{"formula": "Zr₂VN₂ (110)", "sg": "No. 12", "case": "8.2 Å film", "xc": "DFT-r2SCAN", "surface energy [J/m²]": 2.72}
{"formula": "Zr₂S₃ (010)", "sg": "No. 12", "case": "10.7 Å film", "xc": "DFT-r2SCAN", "surface energy [J/m²]": 0.76}
{"formula": "AgCu₄Zn₅ (101)", "sg": "No. 123", "case": "11.2 Å film", "xc": "DFT-PBEsol", "surface energy [J/m²]": 1.51}
{"formula": "Hf2CoN2", "sg": "I4/mmm", "case": "(001) surface, 11.6 Å film", "xc": "DFT-HSE06", "remark": "doubtful: it includes the strain energy of another functional's geometry", "surface energy [J/m²]": 1.53}
{"formula": "K₃NbSe₂Te₂ (110)", "sg": "No. 42", "case": "12.1 Å film", "xc": "optPBE-vdW", "remark": "doubtful: it includes the strain energy of another functional's geometry", "surface energy [J/m²]": 0.28}
{"formula": "RuPdAs (110)", "sg": "No. 216", "case": "12.1 Å film", "xc": "GAM", "remark": "doubtful: it includes the strain energy of another functional's geometry", "surface energy [J/m²]": 0.97}
{"formula": "rock salt YS (001)", "sg": "No. 225", "case": "8.2 Å film", "xc": "DFT-HSE06", "remark": "doubtful: it includes the strain energy of another functional's geometry", "surface energy [J/m²]": 0.56}
{"formula": "ZnIn₂GeN₄ (100)", "sg": "No. 121", "case": "7.1 Å film", "xc": "PET-OMAD-S (machine-learned potential)", "surface energy [J/m²]": 2.41}
{"formula": "SrHfB₂C₂ (112̄0)", "sg": "No. 164", "case": "4.4 Å film", "xc": "PET-MAD-S 1.6 (machine-learned potential)", "surface energy [J/m²]": 1.19}
{"formula": "Ga-III", "sg": "I4/mmm", "case": "(001) surface, 11.2 Å film", "measured": "Ga (Cmce): mean surface energy = 0.77 J/m² (293 K)", "xc": "DFT-HSE06", "remark": "doubtful: it includes the strain energy of another functional's geometry", "surface energy [J/m²]": 0.46}
{"formula": "Ti₄Ru₅Sn (110)", "sg": "No. 123", "case": "4.3 Å film", "xc": "DFT-PBEsol", "surface energy [J/m²]": 2.29}
{"formula": "Sr₂Pt₂InSn₃ (010)", "sg": "No. 8", "case": "8.9 Å film", "xc": "DFT-HSE06", "remark": "doubtful: it includes the strain energy of another functional's geometry", "surface energy [J/m²]": 0.87}
{"formula": "Nb5Mo4", "sg": "P-3m1", "case": "(0001) surface, 8.3 Å film", "xc": "DFT-HSE06", "remark": "doubtful: it includes the strain energy of another functional's geometry", "surface energy [J/m²]": 2.78}
{"formula": "LaAuSi (112̄0)", "sg": "No. 187", "case": "8.6 Å film", "xc": "MS1", "remark": "doubtful: it includes the strain energy of another functional's geometry", "surface energy [J/m²]": 1.22}
{"formula": "Co₄NiCu (112̄0)", "sg": "No. 156", "case": "6.1 Å film", "xc": "vdW-DF", "remark": "doubtful: it includes the strain energy of another functional's geometry", "surface energy [J/m²]": 2.38}
{"formula": "Ti₂GaC (112̄0)", "sg": "No. 160", "case": "4.6 Å film", "xc": "DFT-HSE06", "remark": "doubtful: it includes the strain energy of another functional's geometry", "surface energy [J/m²]": 2.56}
{"formula": "Y2PdGa", "sg": "Fm-3m", "case": "(110) surface, 9.9 Å film", "xc": "DFT-PBEsol", "surface energy [J/m²]": 1.04}
{"formula": "SnPtO₄ (110)", "sg": "No. 109", "case": "11.6 Å film", "xc": "DFT-HSE06", "surface energy [J/m²]": 1.68}
{"formula": "Sr2SnSb2", "sg": "P4/mbm", "case": "(100) surface, 8.2 Å film", "xc": "DFT-HSE06", "remark": "doubtful: it includes the strain energy of another functional's geometry", "surface energy [J/m²]": 0.46}
{"formula": "Y₃Rh₂In (110)", "sg": "No. 123", "case": "4.8 Å film", "xc": "DFT-PBEsol", "surface energy [J/m²]": 1.09}
{"formula": "LaBiO₂Se (010)", "sg": "No. 11", "case": "6.1 Å film", "xc": "HSEsol+SOC", "remark": "doubtful: it includes the strain energy of another functional's geometry", "surface energy [J/m²]": 0.69}
{"formula": "Ga₄NP₂As (010)", "sg": "No. 8", "case": "3.7 Å film", "xc": "PET-OMAD-S (machine-learned potential)", "surface energy [J/m²]": 0.58}
{"formula": "AcOBr (101)", "sg": "No. 129", "case": "11.1 Å film", "xc": "DFT (LDA)", "remark": "doubtful: it includes the strain energy of another functional's geometry", "surface energy [J/m²]": 0.93}
{"formula": "CuZn₂Al (100)", "sg": "No. 139", "case": "3.8 Å film", "xc": "PET-OMAD-S (machine-learned potential)", "surface energy [J/m²]": 1.21}
{"formula": "Sc₃TaNb₂C₆ (010)", "sg": "No. 12", "case": "4.8 Å film", "xc": "DFT-PBEsol", "surface energy [J/m²]": 3.43}
{"formula": "InGeGaTe3", "sg": "P3m1", "case": "(11-20) surface, 8.4 Å film", "xc": "DFT-r2SCAN", "remark": "doubtful: it includes the strain energy of another functional's geometry", "surface energy [J/m²]": 0.14}
{"formula": "Ni₂CuAl₂ (112̄0)", "sg": "No. 160", "case": "9.3 Å film", "xc": "DFT-HSE06", "remark": "doubtful: it includes the strain energy of another functional's geometry", "surface energy [J/m²]": 1.60}
{"formula": "Mg₂Ir₃Sb (101̄0)", "sg": "No. 164", "case": "7.7 Å film", "xc": "DFT-PBEsol", "surface energy [J/m²]": 1.77}
{"formula": "VMoO₅ (010)", "sg": "No. 8", "case": "9.3 Å film", "xc": "MACE-MPA-0 (machine-learned potential)", "surface energy [J/m²]": 0.53}
{"formula": "K₃VO₄ (100)", "sg": "No. 121", "case": "5.6 Å film", "xc": "r²SCAN+rVV10", "surface energy [J/m²]": 0.35}
{"formula": "HfPdAgAl (110)", "sg": "No. 216", "case": "9.1 Å film", "xc": "PET-OMAD-S (machine-learned potential)", "surface energy [J/m²]": 1.43}
{"formula": "HfTa₅W₆ (001)", "sg": "No. 71", "case": "20.5 Å film", "xc": "DFT-HSE06", "remark": "doubtful: it includes the strain energy of another functional's geometry", "surface energy [J/m²]": 3.18}